According to PBEsol on HSE06 geometries, a vacancy of O next to a vacancy of O in hexagonal La2O3 (P-3m1) (charge -2, spin 1, on the O site with 6 La at a mean 2.73 Å and the O site with 4 La at a mean 2.39 Å, about Cs symmetry, nucleus: La with 6 O at 2.41 to 3.05 Å, with the most spin) (remark: hardly checked against measurements for such a metal; the orbital term is left out, and may be large; the isotropic part lacks core polarization) has a ¹³⁹La Fermi contact hyperfine coupling of 132 MHz and an anisotropic ¹³⁹La hyperfine coupling constant b (A∥ = a + 2b) of 6.17 MHz.
According to HSE06, La on Zr's site in HfZrO4 (Pc) (polar orthorhombic phase, Hf and Zr in alternate (001) planes, charge +1, spin 1, about C1 symmetry, nucleus: La with 8 O at 2.29 to 3.00 Å, part of the defect, 4.72 Å from the atom with the most spin) (remark: a lower, rearranged state exists; the defect's images may have set the spin's place; the isotropic part lacks core polarization) has a ¹³⁹La Fermi contact hyperfine coupling of 68.7 MHz and an anisotropic ¹³⁹La hyperfine coupling constant b (A∥ = a + 2b) of 21.9 MHz.
According to HSE06, a lanthanum–vacancy defect pair (La_Hf–Vac_O) in baddeleyite-type hafnium(IV) oxide (charge -2, spin 1/2, on the O site with 3 Hf at a mean 2.08 Å, about C1 symmetry, nucleus: La with 7 O at 2.25 to 3.15 Å, part of the defect, 3.49 Å from the atom with the most spin) (remark: hardly checked against measurements for such a metal; the isotropic part lacks core polarization) has a ¹³⁹La Fermi contact hyperfine coupling of -29.2 MHz and an anisotropic ¹³⁹La hyperfine coupling constant b (A∥ = a + 2b) of 5.95 MHz.